First-principles data

Sn2Zn2La [Cmcm]; r2SCAN meta-GGA; interband ε2 (0.5 eV) 52; interband ε2 (0.75 eV) 40; interband ε2 (1 eV) 43; interband ε2 (1.25 eV) 41; interband ε2 (1.5 eV) 36; interband ε2 (2 eV) 26
SnCrSbO6 [P4_2nm]; HSE06 hybrid DFT; computed least direct gap 3.75 eV; computed band gap with spin-orbit coupling 3.58 eV
Fe2CaP2 [I4/mmm]; r2SCAN meta-GGA; electrons per atom (filled shells, Fe 3d) 6.9; band centre from the Fermi level (filled shells, Fe 3d) -2.62 eV; electrons per atom (filled shells, P 3p) 4.1; band centre from the Fermi level (filled shells, P 3p) -4.15 eV
Ni2CuB2 [P4/mbm]; r2SCAN meta-GGA (remark: metallic, and in good metals electrons carry most of the heat); bulk over shear modulus 2.72; longitudinal sound speed 6.95 km/s; transverse sound speed 3.46 km/s; mean sound speed 3.88 km/s; Debye temperature 567 K; minimum lattice thermal conductivity 1.9 W/(m K)
thortveitite-type Cd2As2O7 [C2/m]; r2SCAN meta-GGA; electron mass (at 5° from the normal to the bc plane) 0.30 m_e; electron mass (across that direction) 0.32 m_e
Ti2RhTe4 [C2/m]; r2SCAN meta-GGA; elastic constant (C11) 128 GPa; elastic constant (C12) 43.9 GPa; elastic constant (C13) 34.8 GPa; elastic constant (C22) 115 GPa; elastic constant (C23) 45.7 GPa; elastic constant (C33) 115 GPa
Zn2PdSc3 [P-3m1]; r2SCAN meta-GGA; energy of formation -0.57 eV/atom
Ba2HfS4 [P21/m]; r2SCAN+rVV10; elastic constant (C46) -6.4 GPa
Ba2ScTaSe6 [Fm-3m]; r2SCAN+rVV10; electrons per atom (filled shells, Ba 5p) 6.0; band centre from the valence band top (filled shells, Ba 5p) -13.50 eV; electrons per atom (filled shells, Sc 3d) 1.8; electrons per atom (filled shells, Ta 5d) 3.7; electrons per atom (filled shells, Se 4p) 4.9; band centre from the valence band top (filled shells, Se 4p) -2.65 eV
Ni4Ag3SrO12 [Im-3]; r2SCAN+U; elastic constant (C11) 284 GPa; elastic constant (C12) 118 GPa; elastic constant (C44) 90.6 GPa
ZnLa2RaO5 [I4/mcm]; r2SCAN meta-GGA; mean electron mass 0.97 m_e
MoSn2KF8 [P-1]; r2SCAN+U shifted to the HSE06 gap; refractive index at long wavelengths 1.76; electronic permittivity 3.10; refractive index at 589 nm 1.83; birefringence at long wavelengths 0.208; birefringence at 589 nm 0.290; Abbe number 15
Sc6Ru5In [Immm]; r2SCAN meta-GGA; field gradient Vzz (In) 4.61 ×10²¹ V/m²; field gradient's asymmetry (In) 0.12; quadrupole coupling size (In) 86.0 MHz; highest NQR line (In) 14.3 MHz
FeCu2Ba2F12 [P-1]; r2SCAN+U shifted to the HSE06 gap; refractive index at long wavelengths 2.15; electronic permittivity 4.64; refractive index at 589 nm 1.68; birefringence at long wavelengths 1.075; birefringence at 589 nm 0.257; onset of direct absorption at 1 per μm 0.75 eV
Ru3FeO6 [Cmmm]; r2SCAN+U; energy of formation -1.14 eV/atom
C10H12Br10S8 [P-1]; r2SCAN+rVV10; energy of formation 0.00 eV/atom